Calculations on the initial uptake of dimethylbis(methylcyclopentadienyl)hafnium with no inhibitor on bare Cu(111) surface relative to amorphous Ta2O5 with 4.7 OH nm⁻² (precursor at 10 Pa) with transition-state theory on rev-vdW-DF2//r2SCAN+rVV10 (no better than guessing on published processes) (remark: this method missed its lab check on sticking probabilities; first steps on ideal surfaces, not a film's selectivity; one patch of a glass that a learned potential made; the limits are for a further step that takes 1 s or no time; the slab has a lower form; this approach missed its lab check on selectivity; uptake on Cu(111) may be too high; uptake on Ta2O5 may be too high) yield a lower bound on the base-10 logarithm of the uptake rate on Cu(111) relative to Ta2O5 at 150 °C of -9.7, a lower bound on the base-10 logarithm of the uptake rate on Cu(111) relative to Ta2O5 at 250 °C of -8.7, a lower bound on the base-10 logarithm of the uptake rate on Cu(111) relative to Ta2O5 at 350 °C of -7.8, an upper end of the range of log10(rate on Cu(111) / rate on Ta2O5) for uptake at 150 °C of -6.5, an upper end of the range of log10(rate on Cu(111) / rate on Ta2O5) for uptake at 250 °C of -6.5 and an upper end of the range of log10(rate on Cu(111) / rate on Ta2O5) for uptake at 350 °C of -6.3.